Calculated properties

When Zr4Al3 (P6/mmm) is calculated with r2SCAN meta-GGA, the computed E_gap is 0.00 eV. In the lab, it shows a band gap of 0 eV (metallic, no gap).